## 1T-NbS2
r²SCAN, from the Fermi surface results
⟨ħω_p⟩: 4.50 eV

## tetragonal CuGa8Sc2 (P4/mmm, no. 123)
r²SCAN, from the Fermi surface results
⟨ħω_p⟩: 5.35 eV

## rhombohedral AuGaK2 (R3m, no. 160)
r²SCAN+rVV10, from the Fermi surface results
⟨ħω_p⟩: 4.81 eV

## tetragonal SiZn4 (I4/m, no. 87)
r²SCAN, from the Fermi surface results
⟨ħω_p⟩: 10.07 eV

## hexagonal MgN3V2 (P6_3/mmc, no. 194)
r²SCAN, from the Fermi surface results
⟨ħω_p⟩: 2.91 eV

## NbF3 (Pm-3m)
r²SCAN, from the Fermi surface results
⟨ħω_p⟩: 2.71 eV

## tetragonal CaN4 (P4/mbm, no. 127)
r²SCAN, from the Fermi surface results
⟨ħω_p⟩: 2.99 eV

## hexagonal CoSnZr (P-62m, no. 189)
r²SCAN, from the Fermi surface results
⟨ħω_p⟩: 1.77 eV

## orthorhombic GeNaSi5 (Pnma, no. 62)
r²SCAN, from the Fermi surface results
⟨ħω_p⟩: 3.76 eV

## monoclinic KRuTa2Te3 (Pm, no. 6)
r²SCAN, from the Fermi surface results
⟨ħω_p⟩: 0.72 eV